Computed values

| Formula | Case | Method | Remark | Result |
|---|---|---|---|---|
| clean Si(001)-2×1 with −3.0% in-plane biaxial strain | reaction PH3(g) → PH2* + H* (dissociative adsorption) at the two atoms of one dimer (bare Si and bare Si), in-plane supercell area 2.22 nm² | transition-state theory on HSE06-D3(BJ)//r2SCAN+rVV10 | r2SCAN+rVV10 missed its lab check on barriers | base-10 logarithm of the per-site rate (s⁻¹, per free site) of barrier crossing from the gas at 1 Torr and 1000 °C 4.6; log10 of the surface reaction rate constant in s⁻¹, starting from the adsorbed state, at 400 °C 6.5; log10 of the surface reaction rate constant in s⁻¹, starting from the adsorbed state, at 600 °C 7.9; log10 of the surface reaction rate constant in s⁻¹, starting from the adsorbed state, at 800 °C 8.8; log10 of the surface reaction rate constant in s⁻¹, starting from the adsorbed state, at 1000 °C 9.4 |
| silanol-terminated alpha-quartz SiO₂ (0001) surface, 9.7 OH nm⁻², all geminal | etch step (*O)2Si(OH)2 + H2O(g) → (*O)Si(OH)3 + *OH (H2O breaking the Si-O back bond), 1.44 nm² slab cell | transition-state theory on ωB97M-V//r2SCAN+rVV10 | r2SCAN+rVV10 missed its lab check on barriers | log10 of the rate per empty site in s⁻¹ for gas-phase reactant at 1 Torr crossing the barrier at 25 °C -22.8; log10 of the rate per empty site in s⁻¹ for gas-phase reactant at 1 Torr crossing the barrier at 250 °C -12.2; log10 of the rate per empty site in s⁻¹ for gas-phase reactant at 1 Torr crossing the barrier at 600 °C -6.4; log10 of the surface reaction rate constant in s⁻¹ at 25 °C, from the adsorbed state -18.9; log10 of the surface reaction rate constant in s⁻¹ at 250 °C, from the adsorbed state -5.6; log10 of the surface reaction rate constant in s⁻¹ at 600 °C, from the adsorbed state 1.5 |